First-principles data

crystal, symmetry, system, method, remark, result
orthorhombic Sn4SSe2Te, Pmm2, (001) in-plane biaxial strain of -2%, DFT (LDA), -, calculated band gap 0.00 eV
trigonal AlB3N2P2, P3m1, -, GFN1-xTB (tight binding), -, density of states within about 0.2 eV of the Fermi level 0.110 states/eV per atom; elastic constant C11 353.4 GPa; elastic constant C12 105.0 GPa; elastic constant C13 105.1 GPa; elastic constant C33 298.5 GPa; elastic constant C44 -45.20 GPa
orthorhombic Sn2GeSi, Pmm2, "ε_[001] = +1%, uniaxial", DFT-PBE, doubtful, density of states within about 0.2 eV of the Fermi level 0.083 states/eV per atom
DyY, R-3m, -, LDA (VWN), doubtful: it includes the strain energy of another functional's geometry, energy relative to the P-6m2 structure 3.05 meV/atom
In2SeS, -, nanosheet, DFT (LDA), doubtful, electron affinity 4.50 eV
InSbTe3, -, "sheet, -0.75% biaxial strain in its plane", DFT-PBE, doubtful, ionization potential 4.75 eV
WMoO6, P4mm, -, SevenNet-0 (machine-learned potential), -, volume 14.5 Å³/atom
rhombohedral Pt3Pb2TeS, R3m, (0001) in-plane biaxial strain of -0.75%, PET-MAD-S 1.6 (machine-learned potential), -, volume 23.6 Å³/atom
orthorhombic NbTi3Si4, Pmmm, -, DFT-PBE, -, volume 15.0 Å³/atom
orthorhombic MnFe2Ru2Ni7, Pmmm, -, MACE-MPA-0 (machine-learned potential), -, shear modulus (Hill average) 106.4 GPa; Young's modulus (Hill average) 272.5 GPa; Poisson's ratio (Hill average) 0.280; longitudinal speed of sound in a polycrystal 6.177 km/s; transverse speed of sound in a polycrystal 3.413 km/s; elastic Debye temperature 497.2 K
rhombohedral AuBiAsBr, R3m, -, HSE06@PBE, -, calculated smallest direct gap 1.506 eV
rhombohedral Ag2Cu2Al, R3m, "ε_[0001] = +1.2%, uniaxial", DFT-PBE, "doubtful: the k-mesh, or the interpolation on it, may be too coarse", density of states within about 0.2 eV of the Fermi level 0.286 states/eV per atom